Ta$_2$WTi (P4/mmm, No. 123); HSE06; formation energy 0.02 eV per atom
NbSe2H (R3m); SevenNet-0+D3(BJ) (machine-learned potential); shear modulus (Hill average) 20.22 GPa; Young's modulus (Hill average) 55.62 GPa; elastic constant C11 172.0 GPa; elastic constant C12 126.7 GPa; elastic constant C13 28.10 GPa; elastic constant C33 74.89 GPa
CaUSi$_4$ (I$\bar{4}$m2, No. 119), 1/1 superlattice; r2SCAN (remark: doubtful: it relaxed to a cell whose proportions differ from the given one's by over 8%); magnetic moment 0.49 μB per atom
MgHfZrIn (Pmmm, No. 47), 2/2 superlattice; PBEsol; density of states within about 0.4 eV of the Fermi level 0.813 states/eV per atom
Rb2Sn2AsBi (P3m1); PET-MAD-S 1.6 (machine-learned potential); volume 37.2 Å³ per atom
ScGaN$_2$ (Pmc2$_1$, No. 26); PBEsol; theoretical band gap 2.44 eV
NbSe$_2$ (P6$_3$mc, No. 186); LDA; density of states within about 0.4 eV of the Fermi level 0.545 states/eV per atom
HfLi$_2$AgAuHg (Pm, No. 6), 1/1 superlattice; r2SCAN; density of states within about 0.4 eV of the Fermi level 0.384 states/eV per atom
HfV$_2$MoN$_2$ (Imm2, No. 44); PBEsol; theoretical band gap 0.00 eV
TaMnNi2 (I4/mmm); r2SCAN-L; formation energy -0.22 eV per atom
CsKTlGaPb$_2$ (Pm, No. 6), 2/2 superlattice; r2SCAN; formation energy -0.22 eV per atom
Ti$_2$GaC MAX phase; SevenNet-0 (machine-learned potential); volume 13.8 Å³ per atom